We ran optPBE-vdW on a lithium-on-cobalt substitution in chi-Co3W (1 in 18) (remark: doubtful: it includes the strain energy of another functional's geometry) and found that its energy of substitution is 1.1 eV.
When In2Al3P2As3 [Cm] is calculated with AM05, the computed max. energy gap near E_F is 0.719 eV and the computed energy gap between occupied and unoccupied states is 0.719 eV.
When a lanthanum-on-barium substitution in tetragonal Ga2Pt2Ba [#139] (1 in 5) is calculated with vdW-DF (remark: doubtful: it includes the strain energy of another functional's geometry), the energy of substitution is -0.2 eV.
We ran HSE12 on B2 cobalt aluminide and found that its density of states N(E) averaged over approximately E_F ± 0.4 eV is 0.211 states/eV per atom.
We ran DFT-PBEsol on the (001) surface of Hf2TaNbGe2 [Immm] (22.0 Å film) and found that its work function Φ is 3.3 eV.
We ran DFT-PBEsol on the (010) surface of Ti3InN [C2/m] (4.1 Å film) and found that its density of states N(E) averaged over approximately E_F ± 0.2 eV is 1.107 states/eV per atom.
We ran HISS+SOC on tetragonal Ba2SeTe (110) [#123] (10.1 Å film) and found that its computed lowest direct band-gap energy E_dir is 2.587 eV.
When the (010) surface of La3NPBi [P21/m] (8.6 Å film) is calculated with DFT-HSE06, the computed band-gap energy is 1.0 eV.